Computed values

B4 magnesium selenide by PET-OMat-S (machine-learned potential) → relative energy E_rel vs. the NiAs-type polymorph -31.18 meV atom⁻¹
LaZnAl (P6̄m2) by HSE06 → near-Fermi-level density of states (DOS, window half-width ≈ 0.2 eV) 0.650 states/eV per atom, Fermi velocity averaged over the Fermi surface 4.471 10⁵ m/s
ordered Ga₀.₅Al₀.₅P (R3̄m), +3% biaxial strain in the (0001) plane, other dimensions held by PET-OMAD-S (machine-learned potential) (remark: without LO-TO splitting) → highest optical phonon frequency at Γ 429 cm⁻¹
ordered GeS₀.₆Se₀.₄ (C2/m) by PBEsol (remark: without LO-TO splitting) → highest optical phonon frequency at Γ 212 cm⁻¹